Formula  Space group  Method  Result
monoclinic RbCaVS4  P2_1/m  HSE06 hybrid DFT  calculated least direct gap 2.39 eV; calculated band gap with spin-orbit coupling 2.33 eV
Ce5Y2O13  R3m  HSE06 hybrid DFT  calculated least direct gap 2.80 eV; calculated band gap with spin-orbit coupling 2.61 eV; calculated least direct gap with spin-orbit coupling 2.67 eV
CsHgNiCl6  C2  r2SCAN+U+rVV10  calculated least direct gap 0.34 eV; calculated band gap with spin-orbit coupling 0.29 eV
C35H38O5  P1  HSE06 hybrid DFT  calculated least direct gap 5.03 eV; calculated band gap with spin-orbit coupling 5.01 eV
Na5Mo2F13  C2/m  r2SCAN+U  calculated least direct gap 3.65 eV
tetragonal AgSiBO4  I-4  r2SCAN meta-GGA  calculated least direct gap 3.51 eV
monoclinic KUCl6  C2  r2SCAN+U  calculated least direct gap 2.45 eV; calculated band gap with spin-orbit coupling 2.16 eV
tetragonal Na3LiTi2F12  P-42_1c  HSE06 hybrid DFT  calculated least direct gap 7.24 eV; calculated band gap with spin-orbit coupling 7.21 eV